DFT results

According to transition-state theory on rev-vdW-DF2//r2SCAN+rVV10, the reaction N-H* + ZrCp(NMe2)3 → N-Zr(NMe2)3* + CpH (ZrCp(NMe2)3 = (cyclopentadienyl)tris(dimethylamido)zirconium) on non-crystalline Si₃N₄ with 4.3 surface NH₂ and 4.3 surface NH per square nanometer (1.16 nm² cell, gas at 10 Pa) (remark: this method missed its lab check on sticking probabilities; its edge-sharing tetrahedra may be unusually reactive; one patch of a glass that a learned potential made; the slab has a lower form; with estimated vibrations) has a lg(k/s⁻¹) for the reaction starting from the adsorbed state, 250 °C of -2.2.
At the transition-state theory on rev-vdW-DF2//r2SCAN+rVV10 level, the reaction [C2H3O2]* + MoO2Cl2 → Cl* + [C2H3O2]MoO2Cl at a full inhibitor layer of acetic acid (bound by AcOH + OH* → C2H3O2* + H2O; 0.7 per nm²) on methylated amorphous SiO2 (a model of SiOCH), with 2.8 Si-CH3 and 1.4 OH per nm² (1.45 nm² cell, gas at 10 Pa) (remark: not checked against measurements; an unconfirmed saddle; one patch of a glass that a learned potential made; the slab may have a lower form; with estimated vibrations) shows a lg(k/s⁻¹) for the reaction starting from the adsorbed state, 400 °C of 3.3.
According to transition-state theory on ωB97M-V//r2SCAN+rVV10, the reaction InMe3 → InMe2* + Me* (InMe3 = trimethylindium) on OH-terminated amorphous HfO₂ (6.7 OH nm⁻²) (1.19 nm² cell, gas at 10 Pa) (remark: r2SCAN+rVV10 missed its lab check on sticking probabilities; one patch of a glass that a learned potential made; the saddle may be that of another motion; with estimated vibrations) has a lg(k/s⁻¹) for the reaction starting from the adsorbed state, 250 °C of 9.3.
According to transition-state theory on HSE06-D3(BJ)//r2SCAN+rVV10, the reaction [C2H3O2]* + MoO2Br2 → Br* + [C2H3O2]MoO2Br* at a full inhibitor layer of acetic acid (bound by AcOH + OH* → C2H3O2* + H2O; 5.4 per nm²) on amorphous Al2O3 with 7.2 OH per nm² (1.11 nm² cell, gas at 10 Pa) (remark: not checked against measurements; from a constrained structure, not a true saddle; one patch of a glass that a learned potential made; the reference layer relaxed to a lower form; the slab has a lower form; with estimated vibrations) has a lg(k/s⁻¹) for the reaction starting from the adsorbed state, 400 °C of 2.2.
At the transition-state theory on rev-vdW-DF2//r2SCAN+rVV10 level, the reaction Ru(cymene)(chd) → Ru(cymene)* + chd* (Ru(cymene)(chd) = (1,3-cyclohexadiene)(p-cymene)ruthenium) at a full inhibitor layer of bis(dimethylamino)dimethylsilane (bound by SiMe2(NMe2)2 → SiC6H17N2* + ½ H2; 1.9 per nm²) on Ru (0001), bare (1.57 nm² cell, gas at 10 Pa) (remark: not checked against measurements; from a constrained structure, not a true saddle; the inhibitors move aside, over an unknown barrier; the top may be a constrained point on the way into the layer; with estimated vibrations) shows a lg(k/s⁻¹) for the reaction starting from the adsorbed state, 250 °C of -30.6.